cubic Ta3SiGe4 (space group P-43m); PET-OMat-S (machine-learned potential); highest zone-center phonon frequency of the computed cell: 305.7 1/cm
triclinic ScSe2 (space group P-1), two-dimensional (2D) nanosheet, 2 layers; DFT (LDA); electron affinity χ: 4.9 eV
MgZn2-type Mn2Hf, Ti-on-Hf substitution (Ti_Hf), 1 in 12; DFT (r2SCAN) (remark: doubtful: the cells may be in different spin or electronic states, so their differences needn't come from the stated change); ΔE_sub: -2.7 eV
trigonal SnAgFrF6 (space group P312); PET-MAD-S 1.6+D3(BJ) (machine-learned potential); enthalpy of formation: -2.5 eV per atom